DFT results

Within HSE06, the (411) twin boundary in rutile SnO2 (remark: not checked against measurements; a lower structure may exist; the cut leaves faces that lie above the crystal's plain ones) is found to have a work of separation of 1.62 J m-2. a (31-41) twin in hexagonal close-packed titanium was studied in r2SCAN (remark: not checked against measurements; r2SCAN puts another bulk phase lower; the work of separation may be too high; may not be converged; may depend on the cell's size; the boundary is a wide layer), where its work of separation equals 3.65 J m-2. Within r2SCAN, the C11b-phase WSi2 bicrystal boundary of symmetric tilt type, with grain boundary plane (101) and rotation axis [010] (remark: not checked against measurements; the cut leaves faces that lie above the crystal's plain ones) is found to have a work of separation of 4.71 J m-2. the Σ3 (33-2)/(-1 -1 14) [1-10] asymmetric tilt GB in bcc Mo was studied in PBEsol (remark: not checked against measurements), where its work of separation equals 5.72 J m-2. the CoSi2/S/CoSi2 stack (fluorite (111) leads, both Si-terminated, 8.2 S atoms/nm²) (bottom layer named first, in-plane close-packed rows parallel, upper lead aligned with lower lead) was studied in r2SCAN (remark: this method missed its lab check; an idealized interface), where its smallest work of separation among the possible fracture planes equals 0.98 J m-2. the Σ77 (645)[11-2] symmetric tilt grain boundary in fcc Ir was studied in RPBE (remark: not checked against measurements), where its work of separation equals 3.26 J m-2. Within PBEsol, two hcp ruthenium(0001) electrodes joined by 12.3 chlorine atoms per square nanometre (layers listed bottom to top, close-packed directions aligned) (remark: the same calculation in r2SCAN missed its lab check; an idealized interface; a small or negative work is unsure) is found to have a smallest work of separation among the possible fracture planes of 0.02 J m-2. the Σ37 (743)[-111] symmetric tilt grain boundary in CsCl-type RuAl was studied in RPBE (remark: not checked against measurements; may depend on the cell's size), where its work of separation equals 3.50 J m-2. Within PBEsol, the (311) twin boundary in MnP-type NiSi (remark: not checked against measurements; the cut leaves faces that lie above the crystal's plain ones) is found to have a work of separation of 3.56 J m-2. the Σ11 (441)/(-2-25)[1-10] asymmetric tilt grain boundary in rock-salt TiN was studied in r2SCAN (remark: not checked against measurements), where its work of separation equals 3.25 J m-2. Within r2SCAN, the Σ39 (111) twist grain boundary in fcc Cu (remark: not checked against measurements) is found to have a work of separation of 2.74 J m-2. the Σ11 (113)[1-10] symmetric tilt grain boundary in rock-salt HfN was studied in PBEsol (remark: not checked against measurements), where its work of separation equals 2.92 J m-2.